{"compound": "Al₄Te₂SeS", "system": "isolated sheet", "method": "rSCAN", "remark": "doubtful", "electron affinity [eV]": 3.69}
{"compound": "monoclinic Ge₂STe", "space_group": "Cm", "system": "(0 1 0) surface, thickness t = 4.0 Å", "method": "DFT-HSE06", "electron affinity [eV]": 3.75}
{"compound": "trigonal MgGeN₂ (magnesium germanium nitride)", "space_group": "P3m1", "system": "(11-20) surface, thickness t = 4.9 Å", "method": "DFT-HSE06", "electron affinity [eV]": 4.06}
{"compound": "rhombohedral Al₂PAs", "space_group": "R3m", "system": "(11-20) surface, thickness t = 7.9 Å", "method": "RPBE", "electron affinity [eV]": 4.22}
{"compound": "rhombohedral Ga₃In₂PAs₄", "space_group": "R3m", "system": "(11-20) surface, thickness t = 6.1 Å", "method": "DFT-r2SCAN", "electron affinity [eV]": 4.60}
{"compound": "Cu₃AgO₂", "system": "(0001) slab, approximately 12 Å thick, indexed in the ordered unit cell, with S on the outermost O sites", "method": "HSEsol", "electron affinity [eV]": 4.12}
{"compound": "delta-gallium(II) selenide", "space_group": "P6₃mc", "system": "isolated sheet, 2-layer slab", "method": "r²SCAN+D3(BJ)", "electron affinity [eV]": 3.75, "observed": "GaSe (phase not stated): electron affinity 3.35 eV"}
{"compound": "hexagonal MoSSe", "space_group": "P6₃mc", "system": "isolated sheet, 1 ML", "method": "PBE+D3(BJ)", "remark": "doubtful", "electron affinity [eV]": 3.56}